DFT results

Formula, Theory, Remark, Migration barrier of the pair of substitutional Mg and a vacancy on Cu sites (along [1-10]) [eV], Migration barrier of the pair of substitutional Mg and a vacancy on Cu sites (along [33-2]) [eV]
diffusion of Mg along the Σ11 (113)[1-10] symmetric tilt GB in fcc Cu, RPBE, the same calculation in r2SCAN missed its lab check, 0.79, 1.09